With PBEsol on HSE06 bands + spin-orbit coupling, we obtain for C$_{2}$SiTi (No. 115) a c-axis component of the electron mobility tensor at 300 K of 1302 cm²/(V s), a direction-averaged hole drift mobility at 300 K of 174.9 cm²/(V s), a μ$_{h}$ (⊥ c, 300 K) of 107.9 cm²/(V s), a c-axis hole mobility at 300 K of 308.9 cm²/(V s), a mean mobility of holes parallel to the strained plane at 300 K of 208.4 cm²/(V s) and a hole drift mobility perpendicular to the plane of strain (T = 300 K) of 107.9 cm²/(V s).